{"formula": "Tl2I3Br", "sg": "C2/m", "xc": "r²SCAN+rVV10", "remark": "without LO-TO splitting", "highest zone-center phonon [cm⁻¹]": 148}